With DFT (LDA), we obtain for Ti5Se4 (space group I4/m) a D(E) averaged from about 0.4 eV below to about 0.4 eV above EF of 0.793 states/eV per atom. With DFT-PBEsol, we obtain for a neutral missing yttrium atom (16-fold site) in YAgAl2 (space group C2/m) (36-atom simulation cell) a D(E) averaged from about 0.4 eV below to about 0.4 eV above EF of 0.493 states/eV per atom. With MACE-MPA-0 (machine-learned potential), we obtain for Zr6VGa2 (space group P-62m) a lowest ω_opt(Γ) (< 0 if imaginary) of 69.53 cm⁻¹. Calculations on a neutral missing platinum atom (next to 2 Ag and 10 Pt) in Pt13Ag3 (space group P-6m2) (supercell of 48 atoms, under platinum-rich conditions) with BLYP (remark: doubtful: it includes the strain energy of another functional's geometry) yield a formation enthalpy of -0.3 eV. Calculations on a (11-20) slab of Ag2Cu7 (space group P-31m) (6.8 Å thick) with DFT-HSE06 (remark: doubtful: it includes the strain energy of another functional's geometry) yield a surface energy γ of 1.2 J/m2. Calculations on a (100) slab of ZrTi4Ir (space group C2/m) (16.1 Å thick) with PET-OMat-S (machine-learned potential) yield a surface energy γ of 2.1 J/m2. With DFT-r2SCAN, we obtain for an aluminum-on-nickel substitution (site 5 of 5) in Mn4Fe3Ni5 (space group Cm) (substitution level 1/15) (remark: not the ground state) a D(E) averaged from about 0.4 eV below to about 0.4 eV above EF of 0.689 states/eV per atom, a spin polarization P close to the Fermi level of -52.99 %, a net spin magnetic moment per cell of 78.91 μB and a maximum local spin moment of 3.704 μB. Calculations on the (100) surface of USi2 (space group I41/amd) (7.7 Å film) with r2SCAN+SOC yield a D(E) averaged from about 0.2 eV below to about 0.2 eV above EF of 2.431 states/eV per atom.